Compound	Space group	System	Method	Remark	Result
AlLiMoOs	F-43m	-	PET-OMat-S (machine-learned potential)	-	bulk modulus 182 GPa
CaO6PbSrZr	R3	-0.8% uniaxial strain parallel to [1-100]	DFT (r2SCAN)	-	volume per atom 14.0 Å³/atom
L12 AlPt3	-	(110) in-plane biaxial strain of +0.8%	CHGNet 0.3.0 (machine-learned potential)	-	strain energy 0.862 meV/atom; mean biaxial stress (tension positive) 1.300 GPa
ordered HfSi1.5Ge0.5C2	R3m	at 6 GPa	hybrid DFT (HSE06)	-	volume per atom 13.9 Å³/atom
Ge3CO8	P1	on the lattice of Si3CO8	HISS	-	calculated energy gap 7.34 eV
Cd2TaTi	P4/mmm	-	hybrid DFT (HSE06)	doubtful: the cell isn't fully relaxed	net spin moment 0.21 Bohr magnetons per atom
AgCo2Ti2	Immm	-	DFT (r2SCAN)	doubtful	calculated energy gap 0.00 eV
GaY2Zn	Amm2	-	DFT-PBEsol	-	volume per atom 22.7 Å³/atom
Mg2Pd3Zn	P4/mmm	-	DFT (r2SCAN)	-	volume per atom 15.1 Å³/atom
HfW2TiSi4	Pm	-	r²SCAN+SOC	-	E_f -0.38 eV/atom
β-bismuth tetratitanate	-	+1% uniaxial strain parallel to [010]	PET-OMAD-S (machine-learned potential)	-	lowest Γ-point phonon frequency excluding acoustic modes (imaginary reported as negative) -40.18 cm^-1
HfIrLiSn	F-43m	-	DFT-PBEsol	-	lowest Γ-point phonon frequency excluding acoustic modes (imaginary reported as negative) 151.3 cm^-1; κl,avg (300 K) 16.31 W m⁻¹ K⁻¹; mean κ_lat of the monoisotopic crystal at T = 300 K 17.08 W m⁻¹ K⁻¹; average high-frequency dielectric constant 15.95; long-wavelength refractive index n∞ averaged over polarisation directions 3.994; ne − no 0.000
BaO3Pd	P63mc	-	SCAN+rVV10	-	volume per atom 14.8 Å³/atom
BiInS6Sb2	R3m	-	rVV10	-	volume per atom 25.0 Å³/atom
RuRh3Al4	Pmmm	-	WC	-	DOS within ~0.2 eV of EF 0.178 states/eV per atom
AlCNW	P3m1	-	DFT-PBEsol	-	product of resistivity and electron mean free path, averaged over directions 23.14 10⁻¹⁶ Ω m²; in-plane ρλ product 21.82 10⁻¹⁶ Ω m²; out-of-plane (c-axis) ρλ product 26.33 10⁻¹⁶ Ω m²; ν_VRH 0.360; isotropic aggregate VP 6.103 km s⁻¹; vt (polycrystal) 2.854 km s⁻¹